{"compound": "Al3InP2Sb2(11-20)", "space_group": "R3m", "system": "6.3 Å film", "method": "DFT (PBEsol)", "electron affinity [eV]": 4.94}
{"compound": "RaFAt(100)", "space_group": "P4/nmm", "system": "9.6 Å film", "method": "HISS", "electron affinity [eV]": 1.79}
{"compound": "AsP3", "space_group": "Cm", "system": "sheet, 2 layers", "method": "rVV10", "remark": "doubtful", "electron affinity [eV]": 4.79}
{"compound": "barite-type SrSO4(001)", "system": "6.9 Å film", "method": "DFT (PBEsol)", "electron affinity [eV]": 1.88}
{"compound": "BiHgBaRb(110)", "space_group": "F-43m", "system": "8.9 Å film", "method": "DFT (PBEsol)", "electron affinity [eV]": 2.53}
{"compound": "Zn3CdS3Se(010)", "space_group": "Cm", "system": "5.9 Å film", "method": "DFT-LDA", "electron affinity [eV]": 4.13}
{"compound": "WMo4S10", "space_group": "Cm", "system": "sheet, 1 layer", "method": "r2SCAN+D3(BJ)", "electron affinity [eV]": 4.31}
{"compound": "CuBaSF(100)", "space_group": "P4/nmm", "system": "16.1 Å film", "method": "r2SCAN+D4+SOC", "electron affinity [eV]": 1.51}